1. Ir₄NiRh₅ (P4/mmm), (110) facet, film 7.6 angstroms in thickness: DFT-r2SCAN avg. NN distance r_NN 2.591 Å, film thickness measured between the outermost atomic centers 5.643 Å, minimum nearest-neighbour distance 2.475 Å
2. ReS₂Se₂W (Cm), 2D slab, 2L: r2SCAN+D3(BJ) avg. NN distance r_NN 2.424 Å, geometric thickness (center to center of the outermost atoms) 9.840 Å, average spacing between adjacent layers 6.411 Å
3. FeNi₄, (100)-oriented slab, roughly 7 Å in thickness, a {211} face of the cubic parent, outermost nickel substituted with palladium: DFT-PBEsol avg. NN distance r_NN 2.419 Å, geometric thickness (center to center of the outermost atoms) 6.630 Å, nearest-neighbor distance between a substituted site and the rest of the film 2.500 Å
4. AgLuTe₂ (P4̄2₁m), (100) facet, film 13.7 angstroms in thickness: DFT-HSE06 avg. NN distance r_NN 2.834 Å, film thickness measured between the outermost atomic centers 14.04 Å, minimum nearest-neighbour distance 2.711 Å
5. Ca2MnBiO6 (C2/m), (010) surface, 11.1 Å film: DFT-r2SCAN (remark: not the ground state) avg. NN distance r_NN 2.000 Å, film thickness measured between the outermost atomic centers 10.34 Å, minimum nearest-neighbour distance 1.680 Å
6. Ge₂Ru₃Sc₃Si (P6̄2m), (101̄0) facet, film 6.0 angstroms in thickness: DFT-r2SCAN avg. NN distance r_NN 2.536 Å, film thickness measured between the outermost atomic centers 4.542 Å, minimum nearest-neighbour distance 2.374 Å
7. CaCuSn (P4/nmm), (100) surface, 11.1 Å film: DFT-r2SCAN avg. NN distance r_NN 2.748 Å, film thickness measured between the outermost atomic centers 9.230 Å, minimum nearest-neighbour distance 2.553 Å
8. CoPdY₄ (C2/c), (001) facet, film 10.2 angstroms in thickness: DFT-r2SCAN avg. NN distance r_NN 2.692 Å, film thickness measured between the outermost atomic centers 8.846 Å, minimum nearest-neighbour distance 2.542 Å
9. S₃Sc₂ (Fddd), (001) facet, film 21.8 angstroms in thickness: DFT-HSE06 avg. NN distance r_NN 2.524 Å, film thickness measured between the outermost atomic centers 20.22 Å, minimum nearest-neighbour distance 2.432 Å
10. Au2AgZn4 (R-3m), (0001) surface, 13.8 Å film: DFT-r2SCAN avg. NN distance r_NN 2.592 Å, film thickness measured between the outermost atomic centers 11.97 Å, minimum nearest-neighbour distance 2.550 Å
11. Mn₃Si₄ (I4/mmm), (001) facet, film 9.2 angstroms in thickness: DFT-r2SCAN avg. NN distance r_NN 2.359 Å, film thickness measured between the outermost atomic centers 7.666 Å, minimum nearest-neighbour distance 2.315 Å
12. Ba5AgZn4 (P4/mmm), (110) surface, 5.7 Å film: DFT-r2SCAN avg. NN distance r_NN 3.263 Å, film thickness measured between the outermost atomic centers 3.102 Å, minimum nearest-neighbour distance 3.238 Å
13. AuCu₃Sn₄ (P3̄m1), (101̄0) facet, film 7.2 angstroms in thickness: DFT-r2SCAN avg. NN distance r_NN 2.575 Å, film thickness measured between the outermost atomic centers 5.758 Å, minimum nearest-neighbour distance 2.457 Å
14. LaPdSi (P6₃/mmc), (112̄0) facet, film 6.3 angstroms in thickness: DFT-r2SCAN avg. NN distance r_NN 2.641 Å, film thickness measured between the outermost atomic centers 4.245 Å, minimum nearest-neighbour distance 2.378 Å
15. Mo₄Nb₅ (P3̄m1), (0001) facet, film 8.3 angstroms in thickness: DFT-r2SCAN avg. NN distance r_NN 2.645 Å, film thickness measured between the outermost atomic centers 6.922 Å, minimum nearest-neighbour distance 2.536 Å
16. MgS₂Zn (Pnma), (010) facet, film 7.3 angstroms in thickness: DFT-HSE06 avg. NN distance r_NN 2.320 Å, minimum nearest-neighbour distance 2.244 Å
17. LaRhSi2 (Cmcm), (001) surface, 4.2 Å film: DFT-PBEsol avg. NN distance r_NN 2.524 Å, film thickness measured between the outermost atomic centers 2.083 Å, minimum nearest-neighbour distance 2.313 Å
18. BaF₆Hf (Cmme): DFT-HSE06 (remark: doubtful: two programs disagree under PBEsol) avg. NN distance r_NN 2.139 Å, lattice parameter along the a axis 7.592 Å, b lattice parameter 11.35 Å
19. Mo₅NbW₆ (Immm), (001) facet, film 13.4 angstroms in thickness: DFT-r2SCAN avg. NN distance r_NN 2.691 Å, film thickness measured between the outermost atomic centers 11.13 Å, minimum nearest-neighbour distance 2.646 Å
20. Cd2ZnS2Te (Cm), (010) surface, 6.2 Å film: DFT-HSE06 avg. NN distance r_NN 2.431 Å, film thickness measured between the outermost atomic centers 4.905 Å, minimum nearest-neighbour distance 2.269 Å
21. Ga2SeS (R3m), sheet, 2 layers: r2SCAN+D3(BJ) avg. NN distance r_NN 2.393 Å, geometric thickness (center to center of the outermost atoms) 12.59 Å, average spacing between adjacent layers 7.921 Å
22. CMgN₂ (R3̄m), (112̄0) facet, film 9.8 angstroms in thickness: DFT-HSE06 avg. NN distance r_NN 1.444 Å, film thickness measured between the outermost atomic centers 8.280 Å, minimum nearest-neighbour distance 1.215 Å
23. CuPtSb (Cmce), (001) facet, film 12.9 angstroms in thickness: DFT-r2SCAN avg. NN distance r_NN 2.597 Å, film thickness measured between the outermost atomic centers 12.57 Å, minimum nearest-neighbour distance 2.531 Å
24. I₅Na₄Rb (C2/m), (110) facet, film 8.8 angstroms in thickness: DFT-HSE06 avg. NN distance r_NN 3.045 Å, film thickness measured between the outermost atomic centers 8.291 Å, minimum nearest-neighbour distance 2.879 Å